Simulation summary

With DFT-HSE06, we obtain for the (110) surface of lautite (AsCuS) (7.1 Å slab) an E_vac − E_VBM of 5.26 eV.
With HISS+SOC, we obtain for the (010) surface of BiCuSe3Sr in P21/m, monoclinic (8.2 Å slab) an E_vac − E_VBM of 5.35 eV.
With vdW-DF-cx, we obtain for a chlorine-for-oxygen substitution (ClO) (3-fold site) in O7Sr2Ta2 in C2/m, monoclinic (1 in every 21 substituted) (remark: doubtful: differences from other cells or methods may come from unequal k-meshes, smearings or other settings) a maximum site-projected spin moment of 0.656 Bohr magnetons.
Calculations on CNP2Ti4 in P-3m1, trigonal with DFT-PBEsol yield a formation enthalpy of -1.35 eV per atom.